CaBe2Ge2-type As$_2$CeNi$_2$ (100), 8.3 Å film by DFT (PBEsol) → DOS near E$_F$ (about ±0.2 eV) 1.750 states/eV per atom
orthorhombic Al$_6$Mn, bismuth at the aluminum position (site 2 of 3), 1 in 24 by v2-sregTM → DOS near E$_F$ (about ±0.4 eV) 0.358 states/eV per atom
AgBa$_2$CuLu$_2$S$_6$ (Amm2) by HSE06 hybrid DFT → calculated energy gap 2.22 eV
Mg$_2$Pb$_3$S$_3$Se$_2$ (11$\bar{2}$0) (R3m), 6.0 Å film by HSE06 hybrid DFT → average nearest-neighbor distance ⟨d$_{NN}$⟩ 2.593 angstrom, z$_{max}$ − z$_{min}$ of the slab's atomic positions 4.327 angstrom, separation of the closest pair of atoms 2.377 angstrom
MnIr2Co (P4/mmm) by BEEF-vdW (remark: doubtful) → DOS near E$_F$ (about ±0.4 eV) 1.239 states/eV per atom, spin polarization near the Fermi level 46.25 %, maximum spin magnetic moment on a single atom 2.834 μB
La3BiO3 (C2/m), Hf substituting for La (site 1 of 3), 1 in 18 by r2SCAN meta-GGA → calculated width of the largest electronic gap close to E$_F$ 0.554 eV, calculated energy gap between occupied and unoccupied states 0.554 eV
Hf$_5$Ru$_6$Ta (Immm) by r²SCAN+SOC → DOS near E$_F$ (about ±0.4 eV) 0.419 states/eV per atom
Br$_6$Cs$_2$GePb (I4/mmm), iodine at the bromine position, 1 in 18 by r2SCAN meta-GGA → substitution energy 0.53 eV
FeRhTa$_4$, (101) film, about 8 Å thick, with Ru for the outermost Fe by DFT-LDA → DOS near E$_F$ (about ±0.2 eV) 1.152 states/eV per atom
C$_3$Si$_4$Sn$_3$ (P1), neutral oxygen interstitial, 30-atom cell, from the pure elements by r2SCAN meta-GGA → ΔE$_f$ -2.98 eV
Hg$_4$MgTe$_5$ (Cm), aluminum at the mercury position (site 3 of 4), 1 in 12 by GAM (remark: doubtful: it includes the strain energy of another functional's geometry) → substitution energy 0.56 eV
Mg$_2$Nb$_2$O$_7$ (P$\bar{1}$), neutral magnesium antisite on the niobium site (6-fold site), 44-atom cell, from the pure elements by r²SCAN+D3(BJ)-ATM → ΔE$_f$ 8.16 eV
InMg$_8$ (I4/mmm), neutral oxygen interstitial, 27-atom cell, Mg-rich by DFT (PBEsol) → ΔE$_f$ -4.03 eV
Ti6CoCu5 (Cmm2) by optPBE-vdW → DOS near E$_F$ (about ±0.4 eV) 0.754 states/eV per atom
TaZn$_8$ (I4/mmm) by PET-OMat-S (machine-learned potential) → formation energy from the elements 0.03 eV/atom
As$_2$K (C2/m), barium at the potassium position, 1 in 12 by rSCAN (remark: doubtful: it includes the strain energy of another functional's geometry) → substitution energy -0.34 eV
NTi$_2$V$_2$ (P4/mmm) by HSE06 hybrid DFT → DOS near E$_F$ (about ±0.4 eV) 0.542 states/eV per atom, Hill shear modulus 103.1 GPa, isotropic Young's modulus in the Voigt–Reuss–Hill (VRH) scheme 266.8 GPa, Poisson's ratio (Hill) 0.294, speed of sound (longitudinal, polycrystalline) 8.059 km/s, speed of sound (shear waves, polycrystal) 4.356 km/s
Nb2W2Mo (Fmm2), (110) surface, 5.2 Å film by HSE06 hybrid DFT → calculated energy gap 0.00 eV
YRh2As2 (P4/nmm), (100) surface, 4.2 Å film by MS1 (remark: doubtful: it includes the strain energy of another functional's geometry) → E$_{surf}$ 1.14 J/m^2
CuO$_6$Sn$_2$Zn (R3) by r2SCAN meta-GGA → formation energy from the elements -1.51 eV/atom
Mg$_2$N$_3$Nb (C2/c) by r2SCAN meta-GGA → average distance between Mg and its 5 nearest neighbours 2.162 angstrom
rhombohedral neodymium oxide fluoride by LDA+U → maximum spin magnetic moment on a single atom 2.851 μB
sodium aluminum tetrafluoride (NaAlF$_4$) (Cmcm), (110) surface, 10.6 Å film by vdW-DF-cx (remark: doubtful: it includes the strain energy of another functional's geometry) → E$_{surf}$ 0.80 J/m^2
Al$_3$AsBiGaP$_2$ (Cm) by r2SCAN meta-GGA → harmonic average of the effective mass of holes over crystal directions 0.217 m_e, Hill shear modulus 42.05 GPa, isotropic Young's modulus in the Voigt–Reuss–Hill (VRH) scheme 105.3 GPa, E$_{mix}$ (ref. GaAl$_3$P$_3$Bi and GaAl$_3$As$_3$Bi, both R3m) 2.562 meV/atom, Poisson's ratio (Hill) 0.253, speed of sound (longitudinal, polycrystalline) 5.395 km/s
AuCa$_2$Pt (110) (P4/mmm), 5.0 Å film by DFT (PBEsol) → calculated energy gap 0.00 eV
PtNiCu3 (Imm2), (110) surface, 8.4 Å film by SevenNet-0 (machine-learned potential) → E$_{surf}$ 1.36 J/m^2
niobium(II) sulfide (NbS) (P3m1), vanadium at the niobium position, 1 in 18 by HSE06 hybrid DFT → substitution energy 0.36 eV
Co2Pt, (001) film, about 11 Å thick, with Ni for the outermost Co by r2SCAN meta-GGA → DOS near E$_F$ (about ±0.2 eV) 0.953 states/eV per atom, spin polarization near the Fermi level -76.55 %, maximum spin magnetic moment on a single atom 2.056 μB
CoF$_6$Hf (Fm$\bar{3}$m), chromium at the cobalt position, 1 in 4 by r2SCAN meta-GGA (remark: doubtful: the run may have ended in a false, metastable or unconverged electronic or spin state) → average bond length at the dopant site (6 nearest neighbors) 1.984 angstrom
Cu$_2$Ni$_7$ (10$\bar{1}$0) (P$\bar{6}$2m), 5.9 Å film by BEEF-vdW → DOS near E$_F$ (about ±0.2 eV) 1.567 states/eV per atom, spin polarization near the Fermi level -77.27 %, maximum spin magnetic moment on a single atom 0.740 μB
AsCNbTa (P$\bar{6}$m2), gallium at the arsenic position (next to 6 Nb), 1 in 8 by DFT (PBEsol) → substitution energy 0.64 eV
CaRu$_4$Sn$_6$ (001) (I$\bar{4}$2m), 14.7 Å film by DFT (PBEsol) → WF 4.60 eV